First-principles data

According to rev-vdW-DF2//r2SCAN+rVV10, the etch step (*Ge)(*GeH)2GeBr + H2O(g) → (*Ge)(*GeH)GeBr(OH) + *GeH2 (H2O breaking the Ge-Ge chain bond) on H-terminated Ge(110) (one H per surface Ge atom) (in-plane cell area of 1.36 nm²) (remark: not checked against measurements) has an adsorption energy before reaction (negative if bound) of -0.22 eV and a reaction energy (from the separated reactants to the product) of 1.30 eV.

According to HSE06, an As dangling bond (backed by two Ga and one In) with Se in place of the As near the interface of Al2O3 on In0.5Ga0.5As(110) (0.6 Å into the In0.5Ga0.5As from interface 1, the upper (110) face of In0.5Ga0.5As against Al2O3) (remark: one site in one model; this method missed its lab check) has an isotropic As-75 hyperfine coupling of the atom with the most spin (charge state +1) of 29.6 MHz.

At the r2SCAN+rVV10//rev-vdW-DF2 level, the reaction NiCp(NO)* → Ni(NO)* + (Cp)* on Ni-terminated δ-Ni2Si(100) (axes b < a < c) precovered with 13.4 Si per nm² (A = 1.05 nm²) (remark: the same calculation in rev-vdW-DF2 missed its lab check on clean surfaces' barriers; the barrier may be too high, as the path starts above the reactants' lowest state; the surface itself rearranges; the clean surface was searched harder than the layer; DFT didn't follow the whole path; it binds differently on the clean surface) shows an energy of the transition state less that on the clean surface, both relative to the gas of 0.52 eV.

According to r2SCAN+rVV10, a single V adatom on Ir(100) (remark: this method missed its lab check on barriers) has a hopping diffusion barrier in the easiest direction of 1.068 eV and a barrier for exchange with a surface atom of 1.239 eV.

At the GGA-PBEsol level, the band of the symmetric N-H stretch of hydrogen-bonded NH2 bonded to Si (one mode per cell) at the reacting site after the step N-H* + Ru(EtCp)(dmpd) → N-Ru(EtCp)* + Hdmpd (dmpd = 2,4-dimethylpentadienyl) on β-Si3N4(0001) with surface densities of 6.0 nm⁻² for NH2 and 6.0 nm⁻² for NH (simulation cell of 1.5 nm²) (remark: not checked against measurements; the product may have lower forms) shows an infrared intensity (per cell, field normal to the surface) of 20 km/mol.

According to r2SCAN ΔSCF on r2SCAN+rVV10 geometries, a C atom (bonded to 2 C and O) of intact adsorbed hexafluoroacetylacetone (enol) on amine-functionalized monoclinic HfO2(001) bearing 3.8 bridging NH2 and 3.8 bridging OH groups per square nanometer (surface coverage 0.95 nm⁻²) (remark: its lab check passed, but had no case like this; the surface is metastable, as it has a lower form; at best metastable, as a reacted form is lower; a bond of the surface opens) has a core-level C 1s binding energy (from the vacuum level of the adsorbate-free surface, calibrated to one measured line) of 291.21 eV.

According to HSE06-D3(BJ)//r2SCAN+rVV10, the reaction (O)2Zr(NMe2)2* + H2O → (O)2Zr(NMe2)(OH)* + HNMe2 (co-reactant's ligand exchange; following O-H* + Zr(NMe2)4 → O-Zr(NMe2)3* + HNMe2 and then O-H* + O-Zr(NMe2)3* → (O)2Zr(NMe2)2* + HNMe2; the grafted Zr is bonded to two O and one OH of the surface) on amorphous SiO2 with 4.1 OH per nm² (1.45 nm² cell) (remark: one patch of a glass that a learned potential made) has a theoretical gap of the thin slab with its surface states (before the step) of 5.06 eV, a highest occupied level of the slab (before the step, relative to vacuum) of -6.12 eV, a lowest unoccupied level of the slab (before the step, relative to vacuum) of -1.06 eV, a theoretical gap of the thin slab with its surface states (at the transition state) of 4.56 eV, a theoretical gap of the thin slab with its surface states (after the step, with any gaseous product gone) of 5.16 eV and a highest occupied level of the slab (after the step, with any gaseous product gone, relative to vacuum) of -6.34 eV.

At the HSE06 level, a Si vacancy with added H near the interface of SiO2 on 4H-SiC(11-20) (4H-SiC side, 2.3 Å from interface no. 1) (remark: one site in one model; the defect moves or rebonds away from this site; its rebonding leaves an atom further out short of a bond; the passivant doesn't stay bonded at the defect; its depth differs with its charge; not checked against measurements) shows a binding energy (positive if bound) relative to interstitial H 6.8 Å into the 4H-SiC (Fermi level at the VBM of 4H-SiC) of 1.22 eV and a binding energy (positive if bound) relative to interstitial H 6.8 Å into the 4H-SiC (Fermi level at mid-gap of 4H-SiC) of 3.33 eV.

According to optB88-vdW//rev-vdW-DF2, aluminum-assisted abstraction RuF5* + Al* → RuF4* + AlF* on Ru(0001) precovered with 13.8 Al per nm² (A = 1.02 nm²) (remark: the same calculation in rev-vdW-DF2 missed its lab check on clean surfaces' barriers; an adsorbed state may be short-lived; it may split as it lands; the surface itself rearranges; the barrier may be too high, as the path starts above the reactants' lowest state; further bonds break past the saddle) has an activation barrier from the separately adsorbed reactants of 1.12 eV.

According to r2SCAN ΔSCF, an O atom (neighbours Zn at 1.98 Å (which has 4 O), Zn at 2.04 Å (4 O), In at 2.18 Å (5 O), In at 2.26 Å (5 O); 2.41 Å from the defect) at an O vacancy (charge +2; the missing O was bonded to 2 In and 1 Zn; nearest metals Zn at 2.2 Å, In at 2.6 Å, In at 2.6 Å, Zn at 2.9 Å and In at 3.1 Å) in amorphous In-Ga-Zn oxide (In:Ga:Zn = 3:1:2) (remark: not checked against measurements; a learned potential made the glass; without the cell's charged background, about 0.2 eV higher per unit of positive charge) has a core-level O 1s binding-energy shift (relative to its element's mean in the defect-free film) of 0.76 eV.

At the r2SCAN on HSE06 geometries level, Zr on Al's site next to interstitial H in α-Al2O3 (R-3c) (charge -1, spin 1/2, about C1 symmetry, nucleus: Al with 6 O at 1.85 to 2.01 Å, 3.44 Å from the atom with the most spin) (remark: the isotropic part lacks core polarization) shows an isotropic ²⁷Al hyperfine coupling a of 16.7 MHz and an axial ²⁷Al hyperfine coupling b (A∥ = a + 2b) of 0.90 MHz.

According to HISS + one-dimensional multiphonon theory with HSE06 coupling, Rh on Ga's site in zinc-blende GaAs (F-43m) (net spin 0 μB at charge +2 and 1 μB at charge +1) (remark: one charge would lose its carrier to a band; such values missed their lab check badly, and real capture can be far faster) has a direct multiphonon capture cross-section at 300 K (hole capture at charge +1) of 9.2e-17 cm².

According to vdW-DF2, trimethylindium on clean Nb(110) (coverage 0.81 per nm², reacted: split into InCH3 (on Nb) and 2 × CH3 (on Nb), 2 In-C bonds opened) (remark: the same calculation in r2SCAN+rVV10 missed its lab check; other products may be lower) has a reactive adsorption energy from the gas (negative if exothermic) of -2.92 eV.

At the DD-r2SCAN + one-dimensional multiphonon theory with HSE06 coupling level, arsenic on the nitrogen site paired with boron on the gallium site in α-gallium mononitride (spin state with total moment 1 μB for defect charge +1 and 0 μB for defect charge 0) (remark: from an extrapolated curve; near or past the s-wave limit, so it only shows fast capture; such values missed their lab check badly, and real capture can be far faster) shows a direct multiphonon capture cross-section at 300 K (hole capture at charge 0) of 3.3e-14 cm².

According to GGA-PBEsol, polar o-HfO2 with 6.25% of the cations replaced by Ba and 3.12% of the O sites left vacant as compensation (Hf30Ba2O62 SQS supercell, one configuration, matched to the polar phase's (001) plane at 0% biaxial strain, own lowest-energy orientation) (remark: not checked against measurements) has a shortest edge of the pseudocubic cell of 5.016 Å, a middle edge of the pseudocubic cell of 5.101 Å and a longest edge of the pseudocubic cell of 5.273 Å.

According to r2SCAN-D4//rev-vdW-DF2, the sublimation Cu4(O2CCF3)4(s) → Cu4(O2CCF3)4(g) (molecular crystal, space group P21/c, 4 formula units per primitive cell, an ordered model of a disordered crystal) (remark: the same calculation in rev-vdW-DF2 missed its lab check on differences between like compounds) has a static sublimation energy (no vibrations) of 167.2 kJ/mol, a sublimation enthalpy at 298 K (estimated as the static energy minus 2RT) of 162.3 kJ/mol and a D4 dispersion part of the static sublimation energy of 84.0 kJ/mol.

At the HSE06 on r2SCAN geometries level, an H atom (of a hydroxyl; nearest O at 0.973 and 1.99 Å; its O has Ga at 1.85 Å (which has 4 O), In at 2.25 Å (4 O)) at interstitial H (charge -1; as a hydroxyl; nearest metals Ga at 2.5 Å, Ga at 2.6 Å, In at 2.7 Å, In at 3.2 Å and Ga at 3.2 Å) in amorphous InGaO_x (In/Ga = 1/2) (remark: such values missed their lab check, which had only other elements; a learned potential made the glass; metals trap two of the electrons, and in HSE06 such forms are almost never as stable as charge +1) shows a quadrupole coupling C_Q of ²H of 0.274 MHz and a field-gradient asymmetry η of 0.05.

According to r2SCAN on r2SCAN+rVV10 geometries, a surface Ti atom (bonded to 7 Si, and to 5 C of the adsorbate; 0.5 Å above the adsorbate-free surface's top heavy atom) beside reacted HfCp(NMe2)3 (split into C6H18HfN3 (on Si and Ti) and C5H5 (on Ti)) on pristine (001) facet of C54-type TiSi2 (surface coverage 0.64 nm⁻²) (remark: the thin slab distorts; the surface is metastable, as it has a lower form; other products may be lower) has a Bader charge of Ti (ground state) of 1.38 e and a Bader charge of Ti (with the core hole, counting its charge) of 0.98 e.

According to r²SCAN, an O atom (bonded to 3 Ga; 2.94 Å from the defect) at an O vacancy (charge +2; the missing O was bonded to 3 Ga; nearest metals Ga at 1.8 Å, Ga at 2.1 Å, Ga at 2.4 Å, Ga at 2.8 Å and Ga at 3.3 Å) in amorphous Ga2O3 (remark: not checked against measurements; a learned potential made the glass; the structure isn't a minimum in HSE06; includes a lasting rearrangement of the glass; without the cell's charged background, about 0.2 eV higher per unit of positive charge; with the core hole its sign may differ) has an initial-state O 1s binding-energy shift (relative to its element's mean in the defect-free film) of -0.38 eV and an initial-state O 1s binding-energy shift (relative to the same atom without the defect) of 0.10 eV.

According to r2SCAN with a full core hole, a hydroxyl's O at interstitial H (charge +1) in InGaZnO4 (amorphous) (remark: such values missed their lab check; a learned potential made the glass; some sites aren't minima in HSE06; some sites include a lasting rearrangement of the glass) has a shift of the onset of the O K-edge absorption (relative to the same atom without the defect, mean over the 9 sites where it's bonded to 1 In and 1 Ga) of 1.87 eV and a shift of the onset of the O K-edge absorption (relative to the same atom without the defect, mean over the 12 sites where it's bonded to 1 In and 2 Zn) of 1.93 eV.

At the collision-limit rate theory on ωB97M-V//ωB97X-D3(BJ) level, HfHCl3 + H2 → HfH2Cl2 + HCl (gas-phase protonolysis) (remark: this method missed its lab check on rates; no saddle was found, and the real rate may be far lower) shows a log10 of an upper bound on the rate constant in cm³ molecule⁻¹ s⁻¹ (100 °C, high-pressure limit) of -35.3, a log10 of an upper bound on the rate constant in cm³ molecule⁻¹ s⁻¹ (200 °C, high-pressure limit) of -29.4, a log10 of an upper bound on the rate constant in cm³ molecule⁻¹ s⁻¹ (300 °C, high-pressure limit) of -25.6 and a log10 of an upper bound on the rate constant in cm³ molecule⁻¹ s⁻¹ (400 °C, high-pressure limit) of -22.9.

According to r²SCAN, an O atom (bonded to 1 In and 3 Zn; 3.40 Å from the defect) at interstitial H (charge -1; as a hydroxyl; nearest metals Zn at 2.4 Å, Zn at 2.5 Å, Zn at 2.5 Å, Zn at 2.5 Å and In at 3.1 Å) in amorphous InZnO_x (In/Zn = 1/2) (remark: not checked against measurements; a learned potential made the glass; it may ionize in a larger cell; metals trap two of the electrons, and in HSE06 such forms are almost never as stable as charge +1; includes a lasting rearrangement of the glass; without the cell's charged background, about 0.2 eV higher per unit of positive charge; with the core hole its sign may differ) has an initial-state O 1s binding-energy shift (relative to its element's mean in the defect-free film) of -0.08 eV and an initial-state O 1s binding-energy shift (relative to the same atom without the defect) of -0.30 eV.

At the GGA-PBEsol level, Ar diffusion along the Σ11 symmetric tilt grain boundary of fcc Rh with boundary plane (113) and tilt axis [1-10] (remark: the same calculation in r2SCAN missed its lab check) shows a migration barrier of the pair of substitutional Ar and a vacancy on Rh sites (along [1-10]) of 2.49 eV and a migration barrier of the pair of substitutional Ar and a vacancy on Rh sites (along [33-2]) of 3.13 eV.

At the r2SCAN molecular dynamics level, one impact of a neutral 50 eV Ar atom on Cl/Si(100) at a coverage of 10.2 atoms/nm² (starting from the clean p(2×2) buckled-dimer surface) (perpendicular incidence, impact site 0.1 Å from the centre of the largest hollow among the top atoms, path missing Cl (1.1 Å below the top) by 0.29 Å and Si (3.0 Å below the top) by 0.60 Å, slab temperature 0 K, depth origin at the host's highest atom, increasing downward) (remark: one trajectory, not a mean) shows a gain in potential energy (at 416.3 fs) of 18.82 eV and a gain in potential energy (at 500.3 fs) of 18.54 eV.

At the HISS level, a near-interface Si dangling bond (three N neighbours) with an extra F, Si3N4 on polar-face Al0.25Ga0.75N (1.0 Å into amorphous Si3N4 from interface 2 (N face, (000-1), of Al0.25Ga0.75N)) (remark: one site in one model; the site was built around H, so may be tight; a lower structure may be missing; not checked against measurements) shows a binding energy (positive if bound) relative to a free F atom (charge 0 before and after) of 6.77 eV, a binding energy (positive if bound) relative to a free F atom (Fermi level at the VBM of Al0.25Ga0.75N) of 4.88 eV, a binding energy (positive if bound) relative to a free F atom (Fermi level at mid-gap of Al0.25Ga0.75N) of 5.49 eV and a binding energy (positive if bound) relative to a free F atom (Fermi level at the CBM of Al0.25Ga0.75N) of 6.19 eV.

According to r2SCAN+rVV10 on rev-vdW-DF2 geometries, an ordered monolayer of the phosphonic acid C12H27O3P (R-PO(OH)2 → RPO3H* + H*, R = dodecyl, H* on a surface anion) on bare rutile GeO2(110) (1-molecule cell, 2.8 molecules/nm²) (remark: not checked against measurements; sensitive to the slab's thickness) has a reaction energy per molecule (from the uncoated surface and the gas, negative if favourable) of -4.33 eV.

According to r2SCAN+rVV10, a free-standing (110) film of 8 cation layers cut from monoclinic (P21/c) Hf0.5Zr0.5O2 (Hf and Zr in alternate planes, with 1 × (O added as a peroxide) on each face per 38 Å² cell) (remark: not checked against measurements) has an effective coordination number in cation layer 7 (counted from the face with the higher vacuum level) of 6.9 and an effective coordination number in cation layer 8 (counted from the face with the higher vacuum level) of 5.7.

At the PBEsol on r2SCAN geometries level, B on W's site in amorphous W2C (mean over sites) (remark: not checked against measurements; a learned potential made the glass; sites were chosen for an easy hop of the host's atom) shows a barrier to hop into a neighbouring W vacancy of 1.00 eV.

At the RPBE//rev-vdW-DF2 level, SiH4* dissociation to SiH3* + H* on the (111) face of Si-terminated NiSi2 carrying 1.7 PF3 per nm² (A = 1.15 nm²) (remark: the reactant is unbound in this method, so this means little) shows an activation barrier from the adsorbed reactant of 0.87 eV.

According to HSE06 (relaxed in HSE06), fluorine incorporated in place of oxygen in an amorphous Ga-Zn-O network (Ga-to-Zn ratio of 1 to 5) (at the oxygen site bound to gallium at 1.80 and 1.82 Å and to zinc at 1.96 Å before defect formation) (remark: a learned potential made the glass; not checked against measurements; one site in one model; includes a lasting rearrangement of the glass) has a Fermi level, counted upwards from the conduction band minimum, at which the ion takes two electrons and parts into a neutral O vacancy and a distant ion (charge +1) of 0.38 eV.

According to optB88-vdW//rev-vdW-DF2, CH3F(ads) on RuAl(110) with Al/Ru termination (remark: the same calculation in rev-vdW-DF2 missed its lab check) has an adsorption energy (negative if bound) of -0.32 eV and a formation energy (against CH4(g), HF(g) and H2(g)) of 0.76 eV.

According to r2SCAN on HSE06 geometries, yttrium on the titanium site in rutile titanium(IV) oxide (P4_2/mnm) (charge 0, spin 1/2, about C1 symmetry, nucleus: Ti with 6 O at 1.83 to 2.11 Å, 2.11 Å from the atom with the most spin) has a net spin on the atom (in its Voronoi cell) of -0.021 electrons.